DFT results

| formula | space group | functional | result |
|---|---|---|---|
| LuCuO2 | R-3m | r²SCAN | net moment 0.00 μB per atom |
| cubic Cs2Ge2O3 | I213, cubic | HSE | volume 23.1 Å³ per atom |
| Na2PdPtIn | P3m1 | r2SCAN+rVV10 | volume 21.3 Å³ per atom |
| tetragonal Li2TiTaAl4 | P4/mmm, tetragonal | GGA-PBEsol | energy of formation -0.24 eV per atom |